DFT results

am-SiO2 with a surface OH concentration of 4.1 per nm², Ru atom (bonded to 3 O of the surface) of the adsorbed product of the step O-H* + O-Ru(EtCp)* → (O)2Ru* + EtCpH (earlier: Ru(EtCp)(dmpd) binds at O-H and loses dmpd as Hdmpd; dmpd = 2,4-dimethylpentadienyl), coverage 0.69 per nm² by r2SCAN ΔSCF on r2SCAN+rVV10 geometries (remark: not checked against measurements; one small patch, and a learned potential made the glass; the surface is metastable, as it has a lower form; the product may have lower forms; about the mean of a spin-split line; functionals disagree widely; less sure for a transition metal in a compound) → initial-state part of the Ru 3d5/2 shift (relative to Ru bonded to 10 C in gaseous Ru(EtCp)(dmpd)) 2.46 eV